Simulation summary

Formula, Space group, Case, Method, Remark, net spin moment [μ_B/atom]
Pt₂Ni₈Ga, "C2/m, #12", "(110) surface plane, 6.9 Å film", HSE06, -, 0.71
MgCuHfO₄, "Imma, #74", -, HSE06, -, 0.14
La₂CrGa₆, "Fm3̄m, #225", "(110) surface plane, 9.4 Å film", HSE06, not the ground state, 0.44
SrCuCrAs₂, "I4̄m2, #119", "(100) surface plane, 6.0 Å film", HSE06, -, 0.60